## pristine tungsten (110) substrate, Si atom (in F3Si; bonded to 3 F, and to W of the surface) of reacted SiF4 (split into F3Si (on W) and F (on W)), coverage 0.88 × 10¹⁴ cm⁻²
RPBE ΔSCF on r2SCAN+rVV10 geometries results
remark: its lab check passed, but had no case like this; other products may be lower
core-level Si 2p3/2 binding energy (from the Fermi level, calibrated to one measured line): 101.73 eV

## added W atom in a-Ta₄₀W₃₅Si₂₅, starting positions at the largest voids, after relaxation, mean over sites
r²SCAN results
remark: a learned potential made the glass
Bader charge of W (at the easiest hop's saddle): -0.35 e
Bader volume of W (at the easiest hop's saddle): 17.7 Å³
magnetic moment of W (at the easiest hop's saddle): 0.0 μB
distance from W to its nearest atom (at the easiest hop's saddle): 2.41 Å

## am-InGaZnO₄, O atom (bonded to 1 In and 3 Ga at 1.89 to 2.36 Å), defect-free quenched configuration #6
r²SCAN results
remark: such values missed their lab check; a learned potential made the glass
quadrupole coupling C_Q of ¹⁷O: -3.25 MHz
field-gradient asymmetry η: 0.69

## 4H-SiC [P6₃mc, #186], complex formed by substitutional F on the C site and a vacancy on the C sublattice, 4H polytype, charge +2, spin 1/2, on the quasi-cubic site of C and the quasi-cubic site of C, about C1 symmetry, nucleus: C with 4 Si at 1.86 to 1.90 Å, 4.85 Å from the atom with the most spin
PBEsol on HSE06 geometries results
isotropic ¹³C hyperfine coupling a: 21.5 MHz
axial ¹³C hyperfine coupling b (A∥ = a + 2b): 4.55 MHz
net spin on the atom (in its Voronoi cell): 0.048 electrons

## amorphous SiOₓ with x = 1.5 (modelled as Si44O66), one H2O molecule, at one cell's bottleneck, in a ring of 7 Si and 5 O atoms, centred 2.29 Å from the nearest atom of the undisturbed glass, closest contact H to O 1.67 Å
transition-state theory on r2SCAN+rVV10 results
remark: not checked against measurements; the glass is a bond-switching model; may hold only below about 10^2 Pa; uncertain by an order of magnitude or more; a real film may be far more permeable
log10 of the permeability in mol/(m s Pa) (that cell's, dilute gas, 25 °C): -20.8

## Ge–Sn bond oxidation by peracetic acid in water (GeH₂(OH)–SnH₃ cluster model of GeSn), 3 additional explicit water molecules, 1 M etchant, single-step oxidation
ωB97M-V/SMD//B3LYP-D4 results
remark: this method missed its lab check; B3LYP-D4 and ωB97M-V disagree, so the saddle may be misplaced; probably too high, as this functional overestimates saddles with a long O-O bond
gas-phase electronic part of the Gibbs energy barrier at 25 °C: 71.1 kJ/mol
continuum solvation part of the Gibbs energy barrier at 25 °C: 0.3 kJ/mol
zero-point part of the Gibbs energy barrier at 25 °C: 0.4 kJ/mol
thermal enthalpy part of the Gibbs energy barrier at 25 °C: 1.9 kJ/mol
entropic (-TΔS) part of the Gibbs energy barrier at 25 °C: 49.6 kJ/mol

## hydroxylated hexagonal La₂O₃(0001) with a surface OH concentration of 10.0 × 10¹⁴ cm⁻², surface O atom (bonded to H and 3 La; 0.3 Å below the surface's top heavy atom; one of 10 alike)
PBEsol ΔSCF on r2SCAN+rVV10 geometries results
remark: its lab check passed, but had no case like this; one of several forms of this termination; the surface is metastable, as it has a lower form; the substrate's O line converged slowly; a little less sure, as it converged slowly
core-level O 1s binding-energy shift (relative to the substrate's own line): 2.35 eV

## thermal ALD of Rh on Rh(111) using RhF₆ and (CH₃)₃CNH₂, doses: 10 Pa for 2 s then 100 Pa for 10 s, with 5 s purges
a mean-field microkinetic model on RPBE//rev-vdW-DF2 (worse than guessing on published processes) results
remark: this model missed its lab check; saturation is unsure, as dense layers rebuild the surface; etching; that may be false, as this functional puts deposition too far uphill; etching may be this functional's error
net Rh growth per cycle (400 °C): -2.0 atoms/nm²